Calculations on a Ni<sub>i</sub> center in alpha-Al<sub>2</sub>O<sub>3</sub> (total spin moment of 2 μB in the +2 charge state and 1 μB in the +1 charge state) with HSE06 hybrid DFT (remark: such barriers missed their lab check, and real ones can be far lower) yield an E<sub>b</sub> (Marcus), electron capture, q = +2 of 0.72 eV, a classical hole-capture energy barrier from the crossing of the configuration-coordinate curves, initial charge +1 of 1.58 eV and a nonradiative hole capture barrier in the Marcus approximation, charge state +1 before capture of 1.43 eV.
Calculations on the (Sn<sub>Si</sub>–Ga<sub>Si</sub>) defect complex in low quartz (SiO<sub>2</sub>) (most favourable atomic arrangement for each defect charge) with HSE06 hybrid DFT (remark: the pair may not be bound; the supercell may bias an open shell's anisotropy; not checked against measurements) yield a CTL (0/-1) referenced to the valence band edge, cell volume changed hydrostatically by -1.5% of 1.562 eV, a CTL (0/-1) referenced to the valence band edge, cell volume changed hydrostatically by +1.5% of 1.533 eV, a thermodynamic transition level ε(0/-1) relative to the valence band maximum under -2% biaxial strain in the (001) plane of 1.601 eV, a thermodynamic transition level ε(0/-1) relative to the valence band maximum under +2% biaxial strain in the (001) plane of 1.488 eV, a defect level E(0/-1) − E<sub>v</sub> in the most stable orientation, uniaxially stressed along [100] to -1% strain of 1.550 eV and a defect level E(0/-1) − E<sub>v</sub> in the most stable orientation, uniaxially stressed along [100] to +1% strain of 1.516 eV.
With HSE06 hybrid DFT, we obtain for the (Va<sub>O</sub>–C<sub>O</sub>) defect complex in β-Ga<sub>2</sub>O<sub>3</sub> (3-fold Ga-coordinated O site (mean distance 1.91 Å) and 4-fold Ga-coordinated O site (mean distance 2.01 Å), total magnetic moment 1 μB for q = +1 and 0 μB for q = 0, metastable configuration for q = +1) (remark: one charge is never the lowest (negative U)) a total mass-weighted distortion ΔQ (+1/0) of 2.76 amu^½ Å and a largest single-atom relaxation between charge states +1 and 0 of 0.18 Å.
Calculations on a Mn<sub>i</sub> center in HfZrO<sub>4</sub> (space group Cmmm, #65) with HSE06 hybrid DFT (remark: a lower state may be missing; this method missed its lab check on levels) yield a PL FWHM (300 K, electron capture, initial charge +3) of 0.82 eV.
Calculations on the (Va<sub>Si</sub>–Ti<sub>Hf</sub>) defect complex in zircon-type HfSiO<sub>4</sub> (charge -3, spin 1/2, about Cs symmetry, nucleus: Si with 4 O at 1.62 to 1.63 Å, 3.72 Å from the atom with the most spin) with HSE06 hybrid DFT yield an integrated spin magnetization in the atom's Voronoi volume of 0.010 electrons, a net s-electron spin within the atom's projector augmented-wave sphere of 0.003 electrons, a p-projected spin magnetization within the atom's PAW sphere of 0.007 electrons and a d contribution to the site's PAW-sphere spin magnetisation of 0.003 electrons.
With r2SCAN+rVV10//rev-vdW-DF2, we obtain for the reaction Rh(cod)Cp(g) + 5/4 CH3OH(g) → Rh(s) + 13/8 cod(g) + 5/4 HCHO(g) (cod: 1,5-cyclooctadiene) (remark: this method missed its lab check, putting depositions too far uphill) a reaction energy without zero-point or thermal corrections of 1.02 eV, a reaction free energy ΔG(T = 200 °C, p<sub>i</sub> = 1 bar for each gas) of 0.42 eV, a reaction free energy ΔG(T = 300 °C, p<sub>i</sub> = 1 bar for each gas) of 0.31 eV and a reaction free energy ΔG(T = 400 °C, p<sub>i</sub> = 1 bar for each gas) of 0.20 eV.
With LAK on r2SCAN geometries, we obtain for a Ga atom (with a share of the trapped electrons; neighbours O at 1.86, 1.87 and 1.91 Å; nearest metal Ga at 2.40 Å; 2.39 Å from the defect) at interstitial H (charge -1; as a hydroxyl; nearest metals Ga at 2.3 Å, Ga at 2.4 Å, Ga at 2.4 Å, Zn at 2.7 Å and Ga at 3.1 Å) in amorphous Ga-Zn oxide (Ga:Zn = 5:1) (remark: such values missed their lab check; a learned potential made the glass; metals trap two of the electrons; includes a lasting rearrangement of the glass) a ⁷¹Ga quadrupolar coupling constant C_Q of -25.1 MHz and a quadrupolar asymmetry of 0.43.
With r2SCAN meta-GGA, we obtain for a free-standing (001) nanofilm (thickness 1.75 nm) of TiSi (space group Pnma, #62) ([100] transport at 300 K, slab of 28 atomic layers, each face cut at a mixed Si–Ti layer 1.13 Å above the next such layer) (remark: not checked against measurements) a ballistic-limit G/W (chemical potential shift Δμ = -0.2 eV) of 5.02 G₀/nm, a ballistic-limit G/W (chemical potential shift Δμ = -0.1 eV) of 4.52 G₀/nm, a ballistic-limit G/W (chemical potential shift Δμ = +0.1 eV) of 5.30 G₀/nm and a ballistic-limit G/W (chemical potential shift Δμ = +0.2 eV) of 4.85 G₀/nm.
Calculations on rock-salt AlN co-doped with 4.17 at.% Be and 4.17 at.% Sn (cation basis) (zero stress, one Al<sub>44</sub>Be<sub>2</sub>Sn<sub>2</sub>N<sub>48</sub> special quasirandom structure (SQS)) with HSE06 on r2SCAN+rVV10 geometries (remark: this method missed its lab check) yield a calculated band gap (counting any defect levels) of 5.06 eV.
With ωB97M-V/C-PCM//B3LYP-D4, we obtain for the Ga-Sb hydrolysis step in acidic wet etching of GaSb (modeled by the GaCl<sub>2</sub>(H<sub>2</sub>O)-SbH<sub>2</sub> cluster) with aqueous H<sub>3</sub>O⁺ (microsolvated by 3 additional H2O, c(etchant) = 1 mol/L, bond hydrolysis) (remark: this method missed its lab check; the vibrations don't confirm a saddle; includes the metal's uptake of water; the metal may hold too few waters) a Gibbs free energy of TS2 (Ga–Sb bond cleavage) relative to the separated reactants at 25 °C of 48.9 kJ/mol.
Calculations on the reaction CH2CO* → CH2* + CO* on Si-terminated MnP-type RhSi(011) (axes b < a < c) precovered with 15.2 Si per nm² (1.58 nm² cell) with harmonic transition-state theory on rev-vdW-DF2 (remark: this method missed its lab check on clean surfaces' barriers) yield a log10 of the forward rate coefficient in s⁻¹ at 200 °C of -5.6, a log10 of the forward rate coefficient in s⁻¹ at 300 °C of -2.3, a log10 of the forward rate coefficient in s⁻¹ at 400 °C of 0.1 and a common logarithm of the reaction probability per molecule striking the surface from the gas at 300 °C of -3.7.
Calculations on the As vacancy at the Ga core of the Frank partial of vacancy type in GaAs (space group F-43m) (Burgers vector 1/3⟨111⟩, line along ⟨110⟩, fault plane (111), lowest core structure found, one defect per 16.0 Å of line) with HSE06 on r2SCAN geometries (remark: not checked against measurements; includes the potential of a charged line, which depends on the cell) yield a +1/-1 charge-state transition energy at the dislocation core, referenced to the bulk valence band edge of 0.23 eV.